* monoclinic Al2O3(100) with a cubic SrTiO3(110) overlayer: r2SCAN+rVV10 with HSE06 band edges VBM of SrTiO3 relative to Al2O3 -0.395 eV, CBM of SrTiO3 relative to Al2O3 -3.70 eV
* I4/mmm PbF4(001) on Pnma YF3(010): r2SCAN+rVV10 with HSE06 band edges VBM of PbF4 relative to YF3 -1.46 eV, CBM of PbF4 relative to YF3 -8.02 eV
* loellingite FeAs2(010) with a tetragonal CuGaTe2(103) overlayer: r2SCAN+rVV10 with HSE06 band edges VBM of CuGaTe2 relative to FeAs2 0.415 eV, CBM of CuGaTe2 relative to FeAs2 0.291 eV
* sulvanite-type Cu3TaTe4(100) with a cubic NaBr(100) overlayer: r2SCAN+rVV10 with HSE06 band edges VBM of NaBr relative to Cu3TaTe4 -2.43 eV, CBM of NaBr relative to Cu3TaTe4 1.27 eV
* cubic Si(100) with a scheelite CaWO4(001) overlayer: r2SCAN+rVV10 with HSE06 band edges VBM of CaWO4 relative to Si -5.06 eV, CBM of CaWO4 relative to Si -0.594 eV
* hexagonal GaN(0001)A with an orthorhombic Ca2SnO4(010) overlayer: r2SCAN+rVV10 with HSE06 band edges VBM of Ca2SnO4 relative to GaN -1.24 eV, CBM of Ca2SnO4 relative to GaN 0.0370 eV
* Fm-3m K2Te(111) on I41/amd ZrSiO4(100): r2SCAN+rVV10 with HSE06 band edges VBM of K2Te relative to ZrSiO4 3.43 eV, CBM of K2Te relative to ZrSiO4 -0.280 eV
* fluorite ThO2(111) with a tetragonal LaOF(101) overlayer: r2SCAN+rVV10 with HSE06 band edges VBM of LaOF relative to ThO2 -0.131 eV, CBM of LaOF relative to ThO2 0.232 eV